First-principles data

trigonal KMgRhCl$_6$ (P312); DFT-HSE06; computed lowest direct bandgap: 3.618 eV
FrAg3S2 (P-3m1); TM (remark: doubtful: it relaxed to a cell whose proportions differ from the given one's by over 8%); computed lowest direct bandgap: 2.286 eV
trigonal ZnCd$_3$Te$_4$ (P3m1); DFT (LDA); computed lowest direct bandgap: 0.754 eV
tetragonal NaLi$_3$Te$_2$ (P-4m2); r2SCAN+D3(BJ); computed lowest direct bandgap: 3.045 eV
orthorhombic AgCNS (Pnnm); DFT-HSE06; computed lowest direct bandgap: 3.474 eV
tetragonal GaBP$_2$ (P-4m2); DFT (LDA) (remark: doubtful: the gap is so narrow that the bands may be crossed or inverted); computed lowest direct bandgap: 0.561 eV
tetragonal YInOSe$_2$ (P4/nmm); r2SCAN+D3(BJ)-ATM; computed lowest direct bandgap: 1.223 eV
carobbiite (potassium fluoride); PBEsol+D3(BJ); computed lowest direct bandgap: 6.393 eV; vs measured: band gap 10.72 eV (NaCl structure)